SnO₂ (P42/mnm) with a substitutional vanadium concentration of 1.1×10²¹ cm⁻³ (4.17% of the tin positions), periodic array of neutral dopants, at the undoped r2SCAN lattice, no spin-orbit coupling by LAK on r²SCAN geometries (remark: not checked against measurements) → centroid of the lowest majority-spin V d-derived conduction-band level above the VBM 2.39 eV, low-energy edge of the first majority-spin vanadium d level in the conduction band, referenced to the valence band top 2.25 eV, top of the lowest majority-spin V d level in the conduction band above the valence band edge 2.51 eV, occupancy of the lowest majority-spin V d resonance in the conduction band 0.0 %, localisation on the V atom of the lowest majority-spin V d band in the conduction band 83 %